DFT results

trigonal Li2HfCl6 (space group P-31m, #162) / r²SCAN+rVV10 / E_form -2.15 eV atom⁻¹